Formula & Symmetry & System & Functional & Result \\
\hline
Si3Ge2Sn & Imm2, No. 44 & Si_Sn (q = 0), 30-atom simulation cell & HSE06@PBE & theoretical widest gap near the Fermi level 0.794 eV; theoretical gap between filled and empty levels 0.794 eV \\
Ta5NbHgSn & Pmm2 & - & SevenNet-l3i5 (machine-learned potential) & volume 18.9 Å³ per atom \\